Computed values

With r2SCAN, we obtain for rutile SnO2 (P42/mnm) an on-site IFC of Sn (softest axis) of 20.3 eV/Å², an intermediate principal on-site spring constant k_mid of tin of 25.1 eV/Å² and an on-site spring constant k_max of tin in the direction of greatest stiffness of 33.6 eV/Å².
Calculations on Sn on Ga's site in zinc-blende GaSb (F-43m) (charge +1) with PBEsol (remark: the host's gap nearly or wholly closes in this functional) yield an isotropic on-site force constant of Sn of 8.7 eV/Å².